Simulation summary

We ran r²SCAN on HfTiN2 (C2/m) and found that its lattice parameter along the a axis is 10.29 angstrom, its lattice constant b is 3.106 angstrom, its unit-cell edge length c is 5.412 angstrom, its calculated density is 9.922 g/cm^3, its mean nearest-neighbour distance is 2.152 angstrom and its β angle of the conventional unit cell is 99.97 degrees.